{"formula": "CH₃C(CH₂)C(CH₃)CHO + O → CH₃C(CH)C(CH₃)CHO + OH reaction with all species adsorbed on Ru(101̄5)", "xc": "harmonic transition-state theory on r2SCAN+rVV10//rev-vdW-DF2", "remark": "the same calculation in rev-vdW-DF2 missed its lab check on barriers", "log10 of the forward rate constant in s⁻¹ at 200 °C, per site at unit coverages": -6.7, "log10 of the forward rate constant in s⁻¹ at 300 °C, per site at unit coverages": -3.2, "log10 of the forward rate constant in s⁻¹ at 400 °C, per site at unit coverages": -0.7, "log10 of the backward rate constant in site⁻¹ s⁻¹ at 300 °C and unit coverages": 1.8}